Simulation summary

* unsaturated bond on a Ga atom bonded to three N atoms, close to the interface of SiO2 on the polar faces of GaN, 0.7 Å into the GaN from interface 1, the Ga face, (0001), of GaN against SiO2, total charge 0, reaction: among the atoms of Ga• + HF, a step that breaks Ga-O, Ga-F, Ga-O and O-H and forms Ga-F and H-H: DFT (r2SCAN) (remark: one path at one site in one model; a more direct path may be much lower; may include a change elsewhere in the stack; more than one step, with one saddle converged; not checked against measurements) E_TS − E(DB⁰) − E(HF, gas) 0.00 eV
* (Mg, Ta) co-doped SrTiO3 perovskite (1 Mg and 2 Ta on Ti sites per 8 f.u.), lowest arrangement found, stress-free, space group P1: r2SCAN+rVV10 (remark: not checked against measurements; its symmetry isn't settled) O contribution to the valence band maximum 0.96, Ti contribution to the conduction band minimum 0.95
* elemental ruthenium (Fm-3m, #225), in tension along [100], other stresses relaxed: DFT (r2SCAN) tensile stress (true) at 1% extension 3.34 GPa, tensile stress (true) at 2.5% extension 8.14 GPa, tensile stress (true) at 5% extension 16.5 GPa
* gaseous [Ag(Me-amd)]2, Me-amd: N,N'-dimethylacetamidinato: ωB97M-V//PBE0-D3(BJ) ground-state multiplicity 1
* clean Cu(111), reaction IMe → C5H7N2* + H* (by C-H scission; IMe = 1,3-dimethylimidazol-2-ylidene), 0.88 nm² cell: r2SCAN+rVV10 (remark: not checked against measurements) reaction energy with the products still adsorbed, referenced to the separated reactants -1.54 eV
* gas-phase reaction TaH5 → TaH4 + H: a collision-limit estimate on ωB97M(2)//PBE0-D3(BJ) (remark: not checked against measurements) upper limit of log10 k∞ (k∞ in s⁻¹) at 200 °C -13.0, upper limit of log10 k∞ (k∞ in s⁻¹) at 300 °C -7.9, upper limit of log10 k∞ (k∞ in s⁻¹) at 400 °C -4.3
* amorphous In-Ga mixed oxide with a molar In-to-Ga ratio of 1:5, Ga atom (bonded to 5 O at 1.90 to 2.03 Å), defect-free, quenched sample 1: DFT (r2SCAN) (remark: such values missed their lab check; a learned potential made the glass) quadrupole interaction constant C_Q of the ⁷¹Ga nucleus -21.0 MHz, quadrupolar asymmetry 0.87
* aqueous cleavage of the Hf-O bond of Hf(OH)3-OTi(OH)3 (a cluster model of doped or mixed HfO2) by HF2⁻, 3 further explicit waters, etchant at 1 mol/L, an alternative to the lowest path found, a path on which the metal first binds the new group: ωB97M-V/C-PCM//B3LYP-D4 (remark: this method missed its lab check; the vibrations don't confirm a saddle; the metal has fewer neighbors than in many solids, so may react far more easily than its film; the metal may hold too few waters; ωB97M-V's barriers on metals are below measured ones; forms with a further bridge, which can be much lower, were left out) ΔG‡ at 25 °C (maximum rise in G from the reactants or any prior minimum) 104.8 kJ mol⁻¹
* aqueous half-reaction [MoO3F(OH)]²⁻ + H2O + e⁻ ⇌ [MoO2F(OH)3]³⁻: LC-ωPBE-D3(BJ)/SMD//B3LYP-D4 with no outer waters and a literature proton hydration energy (remark: the same calculation in ωB97M-V/SMD missed its lab check; the method's mean absolute error on like measurements is 0.44 V) standard potential E° vs. SHE -1.78 V
* CoSi2 (Fm-3m), Cu migration by the vacancy mechanism, on Co's site, paired with a vacancy of Co, rich limits set by the pure elements or spontaneous vacancies, ignoring other compounds: PBEsol on r2SCAN geometries (remark: the same calculation in r2SCAN missed its lab check; an upper bound; diffusion in real samples may be far faster) E_a for diffusion, equilibrium c_v, Co-rich 4.98 eV, E_a for diffusion, equilibrium c_v, Si-rich 3.24 eV
* CH3C(C)O on Co(0001): rev-vdW-DF2 net charge of the adsorbed species by Bader analysis -0.83 e, adsorbate-induced work function change, one adsorbate per 0.85 nm² -0.42 eV, highest harmonic wavenumber of the adsorbate 3045 cm⁻¹
* oxidative addition reaction RhCl(PF3) + NH3 → RhH(NH2)Cl(PF3) in the gas phase: PW6B95-D3(BJ)//ωB97X-D3(BJ) (remark: the same calculation in ωB97M-V missed its lab check on transition metals' reaction enthalpies; a species has a lower, rearranged form) ΔH_rxn at 298 K -26.1 kJ mol⁻¹